interstitial O in amorphous In-Ga-Zn oxide (In:Ga:Zn = 3:1:1), at a site where it rests at charge 0 as a peroxide ion, with O bonded to In at 2.26 Å, In at 2.29 Å, In at 2.31 Å, and O bonded to In at 2.27 Å, In at 2.28 Å
functional: HISS
remark: a learned potential made the glass; not checked against measurements, and a related check on crystals missed; a single hole may be bound too weakly; one site in one model; includes a lasting rearrangement of the glass
correlation energy U including structural relaxation: -0.47 eV

interstitial H near the interface of amorphous La2O3 on amorphous SiO2, 4.0 Å into the amorphous La2O3 from interface 1, bonded to 1 La + 1 O at charge +1, bonded to 3 La at charge -1
functional: TASK
remark: one site in one model; includes a wider rearrangement of the stack; the H stays a proton, with its electrons on the stack's own atoms; a charge may be bound only by the small cell; the same calculation in HSE06 missed its lab check
U_eff = E(q+1) + E(q−1) − 2E(q) at q = 0: -2.20 eV

Mg_Hf point defect close to the interface of amorphous HfO2 on amorphous SiO2, d = 0.2 Å from interface 2 into a-SiO2, local coordination 7 × O
functional: HISS
remark: one site in one model; includes a wider rearrangement of the stack; involves a charge at which the stack's own anions bond to each other; not converged with the cell's size; the same calculation in HSE06 missed its lab check
U_eff = E(q+1) + E(q−1) − 2E(q) at q = -1: -1.39 eV

Zn on Si's site near the interface of amorphous SiO2 on amorphous InGaZnO4, 1.0 Å into the amorphous SiO2 from interface 1, at a site bonded to 4 O
functional: HISS
remark: one site in one model; not converged with the cell's size; the same calculation in HSE06 missed its lab check
U_eff = E(q+1) + E(q−1) − 2E(q) at q = -1: 0.66 eV

C interstitial near the nitrided SiO2/4H-SiC interface on the polar faces, 2.2 Å into the amorphous SiO2 from interface 2, the C face, (000-1), of 4H-SiC against nitrided SiO2, bonded to 1 O + 1 Si at charge +2, bonded to 1 O + 2 Si at charge -2
functional: hybrid DFT (HSE06)
remark: one site in one model; includes a wider rearrangement of the stack; its rebonding leaves an atom further out short of a bond; the defect moves or rebonds away from this site; not converged with the cell's size; this method missed its lab check
U_eff = E(q+1) + E(q−1) − 2E(q) at q = 0: 2.91 eV
U_eff = E(q+1) + E(q−1) − 2E(q) at q = -1: -0.18 eV

silicon vacancy close to the Si(001)/HfSiO4 interface, site coordinated to 4 Si in the Si layer, 1.8 Å below its upper (001) interface with HfSiO4 (interface 1)
functional: DFT (r2SCAN)
remark: one site in one model; a nearby site is lower; a lower state of another sort isn't counted; the defect moves or rebonds away from this site; includes a wider rearrangement of the stack; its rebonding leaves an atom further out short of a bond; not converged with the cell's size; the same calculation in HSE06 missed its lab check
U_eff = E(q+1) + E(q−1) − 2E(q) at q = 0: 0.03 eV
U_eff = E(q+1) + E(q−1) − 2E(q) at q = -1: 0.15 eV

aluminum vacancy near the interface of (0001)-oriented Al0.25Ga0.75N with Al2O3, d = 0.8 Å from interface 1 into Al0.25Ga0.75N, (0001) Ga-face of Al0.25Ga0.75N abutting Al2O3, NN: 3 N + 1 O
functional: TASK
remark: one site in one model; includes a wider rearrangement of the stack; not converged with the cell's size; a broken-symmetry spin state; the same calculation in HSE06 missed its lab check
U_eff = E(q+1) + E(q−1) − 2E(q) at q = +1: 0.90 eV
U_eff = E(q+1) + E(q−1) − 2E(q) at q = 0: -1.57 eV

interstitial O near the a-HfO2/a-InGaZnO4 interface, 5.9 Å inside amorphous InGaZnO4 from interface 2, coordinated by 1 In, 1 O and 1 Zn in the 0 charge state and by 1 Ga, 1 In and 1 Zn in the -2 state
functional: DFT (r2SCAN)
remark: one site in one model; its depth differs with its charge; the same calculation in HSE06 missed its lab check
U_eff = E(q+1) + E(q−1) − 2E(q) at q = -1: -0.48 eV

H_i in the interfacial region of SiO2 on Si(111), d = 0.1 Å from interface 1 into a-SiO2, bonding: 2 Si (q = +1), 1 Si (q = -1)
functional: HISS
remark: one site in one model; the same calculation in HSE06 missed its lab check
U_eff = E(q+1) + E(q−1) − 2E(q) at q = 0: 0.14 eV

interstitial O near the interface of amorphous HfO2 on amorphous InGaZn4O7, 4.0 Å into the amorphous InGaZn4O7 from interface 2, bonded to 1 O at charge +2, bonded to 4 Zn at charge -2
functional: TASK
remark: one site in one model; not converged with the cell's size; the same calculation in HSE06 missed its lab check
U_eff = E(q+1) + E(q−1) − 2E(q) at q = +1: 0.15 eV
U_eff = E(q+1) + E(q−1) − 2E(q) at q = 0: 0.14 eV

near-interface V_Ga at HfO2/GaAs(110), d = 5.0 Å from interface 2 into GaAs, bottom (110) face of GaAs facing HfO2, 4-fold As coordination
functional: HISS
remark: one site in one model; a broken-symmetry spin state; the same calculation in HSE06 missed its lab check
U_eff = E(q+1) + E(q−1) − 2E(q) at q = -2: 0.36 eV

interstitial O near the a-Al2O3/a-In3GaZn2O8 interface, 2.5 Å into the amorphous In3GaZn2O8 from interface 2, bonded to 1 Ga + 2 In + 1 Zn at charge +1, bonded to 3 In + 1 Zn at charge -2
functional: TASK
remark: one site in one model; the defect moves or rebonds away from this site; not converged with the cell's size; the same calculation in HSE06 missed its lab check
U_eff = E(q+1) + E(q−1) − 2E(q) at q = 0: 1.31 eV

V_Al near the interfaces of SiO2 on polar-terminated Al0.25Ga0.75N, at 5.9 Å into Al0.25Ga0.75N off interface 1, the Al0.25Ga0.75N (0001) metal-polar face bordering SiO2, with bonds to 4 N
functional: TASK
remark: one site in one model; the defect moves or rebonds away from this site; includes a wider rearrangement of the stack; not converged with the cell's size; an unsure charge correction; the same calculation in HSE06 missed its lab check
U_eff = E(q+1) + E(q−1) − 2E(q) at q = +3: 0.95 eV

O vacancy near the amorphous ZrO2/amorphous SiO2 interface, mixed Si/Zr coordination (1 Si, 2 Zr), 0.6 Å inside a-ZrO2 from interface 2
functional: TASK
remark: one site in one model; a nearby site is lower; a lower state of another sort isn't counted; includes a wider rearrangement of the stack; not converged with the cell's size; the same calculation in HSE06 missed its lab check
U_eff = E(q+1) + E(q−1) − 2E(q) at q = 0: 2.09 eV

N_O point defect close to the interface of amorphous Al2O3 on amorphous InGaZn4O7, d = 2.2 Å from interface 1 into a-InGaZn4O7, local coordination 4 × Zn
functional: HISS
remark: one site in one model; includes a wider rearrangement of the stack; not converged with the cell's size; the same calculation in HSE06 missed its lab check
U_eff = E(q+1) + E(q−1) − 2E(q) at q = +4: 0.94 eV
U_eff = E(q+1) + E(q−1) − 2E(q) at q = +3: -0.91 eV
U_eff = E(q+1) + E(q−1) − 2E(q) at q = +2: 1.07 eV
U_eff = E(q+1) + E(q−1) − 2E(q) at q = +1: -1.42 eV

a Ga vacancy near the interface of SiO2 on the polar faces of GaN, 3.3 Å into the GaN from interface 1, the Ga face, (0001), of GaN against SiO2, at a site bonded to 4 N
functional: hybrid DFT (HSE06)
remark: one site in one model; the defect moves or rebonds away from this site; a broken-symmetry spin state; this method missed its lab check
U_eff = E(q+1) + E(q−1) − 2E(q) at q = +2: 0.33 eV
U_eff = E(q+1) + E(q−1) − 2E(q) at q = +1: -0.59 eV